Formula  Case  Theory  Remark  Quadrupole coupling eQVzz/h of ¹¹B [MHz]
zinc-blende BN  defect pair of a carbon atom occupying a nitrogen lattice site and a boron vacancy, charge 0, spin 1, about C3v symmetry, nucleus: B with 4 N at 1.53 to 1.58 Å, 1.53 Å from the atom with the most spin, mean of 6 alike  r²SCAN on HSE06 geometries  the sign means little, as η is near 1  0.33